formula & space group & case & functional & remark & result \\
\hline
CHf & Fm$\bar{3}$m, cubic & vacancy-mediated migration of molybdenum, replacing hafnium, with a hafnium-site vacancy as its partner & HSE06 on r2SCAN geometries & not checked against measurements; a lower path may be missing; a hybrid on so coarse a k-mesh is unreliable in a metal; activation energies built on it missed their lab check & 3D migration barrier 6.15 eV; peak energy of the highest impurity–vacancy exchange step, measured from the most strongly bound impurity–vacancy pair 6.15 eV \\
Hf(NH$_{3}$)Cl(ads) → Hf(NH$_{3}$)(ads) + Cl(ads) on HfN(100) with mixed Hf/N termination & - & - & RPBE//rev-vdW-DF2 & - & activation energy (E$_{a}$) relative to the adsorbed reactant state 0.65 eV \\